DFT results

Calculations on monoclinic Cu2SiTe3 (010) [Cc, No. 9] with r²SCAN+rVV10 yield a specific surface energy of 0.53 J/m2.
Calculations on monoclinic LaGaTe2 (101) [P21/m, No. 11] with DFT-r2SCAN yield a specific surface energy of 0.42 J/m2.
Calculations on tetragonal Hf2CuGe2 (221) [P4/mbm, No. 127] with DFT-r2SCAN yield a specific surface energy of 1.47 J/m2.
With DFT-r2SCAN, we obtain for tetragonal Ba10Sb4O3 (103) [I4/mmm, No. 139] a specific surface energy of 0.44 J/m2.
With r²SCAN+rVV10, we obtain for monoclinic BiO2 (110) [C2/c, No. 15] a specific surface energy of 0.85 J/m2.
With DFT-r2SCAN, we obtain for hexagonal LaPt2B (0001) [P6222, No. 180] a specific surface energy of 1.33 J/m2.
Calculations on cubic Ba6Sr2Ni (331) [Fm-3m, No. 225] with DFT-r2SCAN yield a specific surface energy of 0.32 J/m2.
With DFT-r2SCAN, we obtain for orthorhombic SrSi2B2O8 (001) [Pnma, No. 62] a specific surface energy of 0.90 J/m2.